magnesium monoxide (MgO) (Fm-3m, #225), complex of Na at the Mg position and N at the O position (NaMg–NO), charge +1, spin 1/2, about Cs symmetry, nucleus: Mg with 6 O at 2.04 to 2.26 Å, 3.01 Å from the atom with the most spin, mean of 2 alike / DFT-HSE06 (remark: this charge is never the stable one) / e²qQ/h for ²⁵Mg: 5.55 MHz / quadrupole asymmetry parameter: 0.19 / spin-up minus spin-down electron count in the atom's Voronoi cell: 0.005 electrons / site-projected net spin of s character (PAW sphere): 0.001 electrons / atomic p spin population ρp (PAW sphere): 0.001 electrons